Calculated properties

sub-surface interstitial C below Ni(111) in its ferromagnetic state, most stable subsurface site within 2.15 Å of the surface, 2.1 C per nm² by rev-vdW-DF2 → height of C above the clean surface's top atoms -0.83 Å, distance from C to the nearest Ni 1.83 Å, Bader charge of C -0.68 e, change in the slab's magnetic moment -2.8 μB
tin silicate model compound SiF<sub>3</sub>-OSn(OH)<sub>3</sub> undergoing Si–O rupture through acidic hydrolysis with H<sub>3</sub>O⁺ in aqueous medium, 3 additional explicit water molecules, 1 M etchant, associative pathway, not the lowest path found by r²SCAN-D4/SMD//B3LYP-D4 (remark: this method missed its lab check; the metal has fewer neighbors than in many solids, so may react far more easily than its film; the metal may hold too few waters; forms with a further bridge, which can be much lower, were left out) → Gibbs energy barrier at 25 °C (largest rise from the reactants or any minimum reached first) 35.0 kJ/mol
amorphous indium gallium zinc oxide with an atomic ratio of In:Ga:Zn = 1:3:6, O atom (bonded to 1 Ga and 2 Zn at 1.81 to 1.94 Å), non-defective cell, melt-quench realization 6 by HSE06 on r²SCAN geometries (remark: such values missed their lab check; a learned potential made the glass) → quadrupole coupling C_Q of ¹⁷O 4.22 MHz
C on O's site with added H near the interface of amorphous HfO2 on amorphous In3GaZn2O8, 0.5 Å into the amorphous In3GaZn2O8 from interface 1 by HSE (remark: one site in one model; includes a wider rearrangement of the stack; not checked against measurements) → binding energy (positive if bound) relative to a free H atom (charge +2 before and after) 1.48 eV, binding energy (positive if bound) relative to a free H atom (charge +1 before and after) 2.99 eV, binding energy (positive if bound) relative to a free H atom (charge 0 before and after) 3.27 eV
the aqueous reaction HCl + TiF3(OSi(OH)3) → Si(OH)4 + TiF3Cl, undissociated molecules at 1 mol/L in pure water, no explicit solvent by DLPNO-CCSD(T)/CBS//B3LYP-D4 plus ωB97M-V/SMD solvation (remark: checked against only a few measurements) → Gibbs energy of reaction at 25 °C -3.1 kJ/mol
amorphous SiO<sub>2</sub> surface with 4.1 OH groups per nm², band of the O-H stretch of weakly hydrogen-bonded OH bonded to Hf and Si (one mode per cell) at the reacting site before the step (O)2HfCl2* + H2O → (O)2HfCl(OH)* + HCl (earlier: HfCl4 binds at O-H and loses Cl as HCl, then the grafted group loses Cl as HCl to another O-H), 1.5 nm² per periodic cell by GGA-PBEsol (remark: one small patch, and a learned potential made the glass) → mean length of the stretching bonds 0.986 Å
Rh(100) surface with a layer of adsorbed MeCp ligands, slab cell with a surface area of 1.16 nm² by optB88-vdW//rev-vdW-DF2 (remark: not checked against measurements; a forced packing, past saturation) → mean formation energy per adsorbate (4.3 per nm², against CH4(g) and H2(g)) 5.19 eV
HfO<sub>2</sub> + 6.25 at.% Nd (cation basis), orthorhombic Pbca, antipolar, with 1.56% of O sites empty to balance the dopant charge, in-plane lattice fixed to the polar phase's (111) plane at 0% biaxial strain, most stable orientation of this phase, one Hf<sub>30</sub>Nd<sub>2</sub>O<sub>63</sub> special quasirandom structure by r²SCAN (remark: not checked against measurements) → energy relative to the polar Pca21 film -9.1 meV per formula unit
amorphous Ga-Zn oxide (Ga:Zn = 1:1), O atom (bonded to 1 Ga and 2 Zn; 3.57 Å from the defect) at interstitial H (charge +1; as a hydroxyl; nearest metals Zn at 2.4 Å, Ga at 2.4 Å, Zn at 2.4 Å, Ga at 2.6 Å and Zn at 3.0 Å) by LAK on r²SCAN geometries (remark: such values missed their lab check; a learned potential made the glass) → quadrupole coupling C_Q of ¹⁷O 4.86 MHz
cubic Sc2O3 (Ia-3), Al migration by the interstitial mechanism, path: the lowest for long-range travel, charge +3 by r²SCAN (remark: a rival form or path lies close; not checked against measurements) → migration barrier at a hydrostatic volume change of -1.5% 1.654 eV, migration barrier at a hydrostatic volume change of +1.5% 1.730 eV, migration barrier at -2% biaxial strain in the (001) plane in the most favourable orientation 1.583 eV, migration barrier at +2% biaxial strain in the (001) plane in the most favourable orientation 1.634 eV, migration barrier at -1% strain under uniaxial stress along [110] in the most favourable orientation 1.625 eV, migration barrier at +1% strain under uniaxial stress along [110] in the most favourable orientation 1.660 eV
short-circuited Mo(110)/Pca2_1-Hf<sub>0.5</sub>Zr<sub>0.5</sub>O<sub>2</sub>(001)/Mo(110) heterostructure, 8-cation-plane ordered alloy film, ε<sub>biaxial</sub> = -1%, Mo (bcc) strained to match, abrupt contacts, single-domain state, P vs. cubic fluorite by r²SCAN+rVV10 (remark: not checked against measurements) → out-of-plane electric field in the film (negative if it opposes the polarization) 1.0 MV/cm
anatase-type TiO<sub>2</sub> with a clean exposed (101) plane, ordered monolayer of the phosphonic acid C12H24F3O3P (R-PO(OH)2 → RPO3H* + H*, R = 12,12,12-trifluorododecyl, H* on a surface anion), 2.58 molecules/nm², 1 per cell by BEEF-vdW on rev-vdW-DF2 geometries (remark: this kind of calculation missed its lab check; such changes were mostly too negative) → change in work function on coating (the step in the vacuum level, with no band bending) -1.07 eV
MeOH adsorbed on AlN(0001), with OH on three in four of the top Al atoms and H2O on the rest, coverage 1.00 × 10¹⁴ cm⁻², molecular state by HSE06-D3//r²SCAN+rVV10 (remark: not checked against measurements; the slab has an unscreened polarization field; the surface is metastable, as it has a lower form) → adsorption energy (negative if bound) -0.77 eV
unmodified TiN (100) surface, ordered monolayer of the thiol C11H22S (R-SH → RS* + ½ H2, R = undec-10-enyl), 3.74 molecules/nm², 1 per cell by rev-vdW-DF2 (remark: this kind of calculation missed its lab check; such tilts were far too large) → tilt of the tails from the surface normal 53 degrees
Si vacancy defect near the (001) Si/HfO<sub>2</sub> interface, 4.6 Å into the Si from interface 2, the lower (001) face of Si against HfO2, at a site bonded to 4 Si, Fermi level at the VBM of Si, against Si by HSE (remark: one site in one model; a nearby site is lower; a lower state of another sort isn't counted; the defect moves or rebonds away from this site; not converged with the cell's size; not checked against measurements) → formation energy (charge -1) 4.35 eV
SiH<sub>3</sub>Cl* dissociation into SiH<sub>2</sub>Cl* and H* on the Si-terminated (112) surface of tetragonal MoSi<sub>2</sub> with 5.6 preadsorbed I atoms per nm², slab cell with a surface area of 1.24 nm² by optB88-vdW//rev-vdW-DF2 (remark: the same calculation in rev-vdW-DF2 missed its lab check on clean surfaces' barriers; the surface itself rearranges; the layer rearranges into a higher form than its reference, and a lower one may exist; an adsorbed state may be short-lived; the search may have missed a lower arrangement of the layer) → reverse activation barrier from the separately adsorbed products 1.07 eV
CoAl (Pm-3m, no. 221), under [100] uniaxial tensile stress by RPBE (remark: not checked against measurements; in r2SCAN an instability sets in before the peak) → engineering tensile strain at the peak stress 60 %
vacuum-separated HfO<sub>2</sub> (001) slab containing 7 cation planes and constructed from the non-centrosymmetric orthorhombic structure (space group Pca2_1), without surface passivation, polar axis along [001], surfaces designated by the film's polarization as cut by r²SCAN+rVV10 (remark: this method missed its lab check; the film left that phase as it relaxed, and what it became depends on the search) → change from the bulk in the spacing between cation layers 3 and 4 (counted from the polarization's positive face) 3.4 %, change from the bulk in the spacing between cation layers 4 and 5 (counted from the polarization's positive face) 3.4 %, change from the bulk in the spacing between cation layers 6 and 7 (counted from the polarization's positive face) 4.4 %
GaN (11-20) surface, otherwise clean, reaction H2O(g) + C2H5* → OH* + C2H6(g) (exchange with a surface group; the molecule's H atom bonds to the surface group's C atom, and the rest of the molecule stays on the surface) at a surface Ga atom, N-H at a neighbouring site, 1.14 nm² periodic surface cell by transition-state theory on rev-vdW-DF2//r²SCAN+rVV10 (remark: not checked against measurements) → log10 of the rate of crossing the barrier in s⁻¹ (from the gas at 1 Torr, per free site, 700 °C) 2.8, log10 of the rate of crossing the barrier in s⁻¹ (from the gas at 1 Torr, per free site, 900 °C) 2.7, log10 of the rate of crossing the barrier in s⁻¹ (from the gas at 1 Torr, per free site, 1100 °C) 2.7, log10 of the rate constant of crossing the barrier in s⁻¹ (from the adsorbed state, 700 °C) 7.0, log10 of the rate constant of crossing the barrier in s⁻¹ (from the adsorbed state, 900 °C) 8.0, log10 of the rate constant of crossing the barrier in s⁻¹ (from the adsorbed state, 1100 °C) 8.8
the reaction AlI3* → AlI2* + I* on Al/Cu-terminated θ-CuAl2(101) by optB88-vdW//rev-vdW-DF2 (remark: this method puts whole depositions too far uphill) → reaction energy (each species adsorbed separately) -0.08 eV
Al<sub>0.25</sub>Ga<sub>0.75</sub>N(0001) with an overlayer of Al<sub>2</sub>O<sub>3</sub>, Ga atom (bonded to 3 N at 1.95 to 1.97 Å; 1.9 Å from the defect's centre; 3.5 Å into the Al0.25Ga0.75N from the interface at the Ga face (0001) of Al0.25Ga0.75N) at an N vacancy (charge +1; 4.0 Å into the Al0.25Ga0.75N from the interface at the Ga face (0001) of Al0.25Ga0.75N) in a stack by PBEsol ΔSCF on HSE06 geometries (remark: atoms' shifts narrowly missed their lab check; one small model of the interface; the glass has partly ordered) → core-level Ga 2p binding-energy shift (relative to the mean line inside the Al0.25Ga0.75N without the defect) 0.49 eV, initial-state part of the Ga 2p shift (relative to the mean line inside the Al0.25Ga0.75N without the defect) 0.87 eV, final-state (screening) part of the Ga 2p shift (relative to the mean line inside the Al0.25Ga0.75N without the defect) -0.38 eV
α-Al<sub>2</sub>O<sub>3</sub> (R-3c, no. 167), diffusion of interstitial Hf, path: the lowest for long-range travel along one line, charge +2 by r²SCAN (remark: a doubtful electronic state; not checked against measurements) → migration barrier at a hydrostatic volume change of -1.5% 2.817 eV, migration barrier at a hydrostatic volume change of +1.5% 2.796 eV, migration barrier at -2% biaxial strain in the (001) plane 2.910 eV, migration barrier at +2% biaxial strain in the (001) plane 2.609 eV, migration barrier at -1% strain under uniaxial stress along [100] in the most favourable orientation 2.772 eV, migration barrier at +1% strain under uniaxial stress along [100] in the most favourable orientation 2.724 eV
SrTiO<sub>3</sub>–CaTiO<sub>3</sub> perovskite superlattice with (001) orientation, 1 and 3 cation planes in turn, stress-free, space group Pmc21, pseudocubic axes a ≤ b, single domain at 0 K and fixed strain by r²SCAN+rVV10 with PBEsol's Born charges and ε∞ (remark: this method missed its lab check; omits the quantum motion that keeps real SrTiO3 non-polar) → permittivity between fields of ±1 MV/cm (normal to the layers) 181, polarization induced by 1 MV/cm (normal to the layers) 15.96 μC/cm², energy density stored at 1 MV/cm (normal to the layers) 6.15 J/cm³
single H<sub>2</sub>O molecule on freestanding single-layer h-BN with a 13-atom pore of the three rings around one B, its 9 edge atoms each terminated by one H by r²SCAN+rVV10 (remark: r2SCAN+rVV10 missed its lab check on the few such cases measured; only a gas that has settled in a well meets a barrier) → energy relative to the free gas (at the transition state for passing through) -0.285 eV